{"formula": "hexagonal SnSi₂Ge₃", "sg": "P6₃mc", "case": "neutral Si vacancy (V(Si)) (site 2 of 2), cell size N_atoms = 36", "xc": "LDA", "net spin magnetic moment per cell [μ_B]": 0.000, "highest spin moment of any atom [μ_B]": 0.000}
{"formula": "AlB2-type TiB₂", "case": "Br-on-B substitution (Br(B)), 1/16 substitution", "xc": "r2SCAN", "D(E) averaged from about 0.4 eV below to about 0.4 eV above EF [states/eV per atom]": 0.357}
{"formula": "CdZn4Se4Te", "sg": "Imm2", "case": "(100) surface, 8.2 Å film", "xc": "r2SCAN", "calculated bandgap [eV]": 2.0}
{"formula": "(1 0 0) tetragonal SrMgZnGe₂ surface", "sg": "I4̄m2", "case": "slab thickness = 4.4 Å", "xc": "r2SCAN", "E_vac − EF [eV]": 2.9}
{"formula": "TiZnGa", "case": "slab cut parallel to the (112̄0) plane, t ≈ 8 Å, outermost Ga atoms replaced with Pb", "xc": "HSE06", "E_vac − EF [eV]": 4.3}
{"formula": "(1 0 0) tetragonal LaNiCuSi₂ surface", "sg": "P4/nmm", "case": "slab thickness = 8.2 Å", "xc": "LDA", "E_vac − EF [eV]": 4.1}
{"formula": "TaAs2", "sg": "C2/m", "case": "neutral Ta-on-As antisite (8-fold site), 36-atom cell, Ta-rich", "xc": "PBEsol", "formation energy [eV]": 2.5}
{"formula": "(1 0 0) monoclinic Ga₂AlP₃ surface", "sg": "C2", "case": "slab thickness = 17.3 Å", "xc": "PBEsol", "VBM depth below vacuum [eV]": 5.4}